Calculations on vacant O site near the boundary between non-crystalline Al₂O₃ and non-crystalline InGaZnO₄ (2.5 Å into the amorphous InGaZnO4 from interface 2, total charge +1, reaction: H in the O vacancy → the vacancy + H on a nearby anion) with r2SCAN + transition-state theory with a kT/h prefactor (remark: one path at one site in one model; an end point may not be fully relaxed; may include a change elsewhere in the stack; more than one step, with one saddle converged; not checked against measurements) yield a log10 of the zero-point-corrected forward rate per second (at 125 °C) of 2.1 and a log10 of the zero-point-corrected forward rate per second (at 400 °C) of 6.8.
Calculations on SiMe3Cl adsorbed on amorphous Al2O3 with 7.2 OH per nm² (coverage 0.90 per nm², reacted: split into SiC3H9 (on O) and Cl (unbound), 1 Si-Cl bond opened) with HSE06-D3//r2SCAN+rVV10 (remark: not checked against measurements; one small patch, and a learned potential made the glass; the surface is metastable, as it has a lower form; other products may be lower) yield a reactive adsorption energy from the gas (negative if exothermic) of -1.70 eV.
With DFT-LDA, we obtain for perovskite SrTiO₃:Ba (3 Ba_Sr per 4 f.u.) (lowest arrangement found, (001) film clamped to the lattice of LaNiO3, space group P4mm) (remark: not checked against measurements; for one orientation of the dopants) a strain energy relative to the stress-free cell of 212.8 meV per formula unit, a mean in-plane stress (positive if tensile) of -12.9 GPa and an imposed biaxial strain (positive if tensile) of -4.23 %.
Calculations on gaseous SnFI2⁻ (singlet, anion of: fluorodiiodotin) with ωB97X-D3(BJ) yield a Hirshfeld charge on the Sn atom of 0.15 e, a Hirshfeld charge on the F atom of -0.38 e and a Hirshfeld charge on each I atom of -0.39 e.